Simulation summary

Cu$_{2}$Cr$_{3}$SbSe$_{8}$ (space group R-3m, No. 166), H$_\text{i}^{×}$, 28 atoms per supercell by r²SCAN → density of states within about 0.4 eV of the Fermi energy 0.175 states/eV per atom, degree of spin polarisation around E$_{F}$ 5.73 %, total spin moment per cell 16.62 μB, maximum spin magnetic moment on a single atom 3.024 μB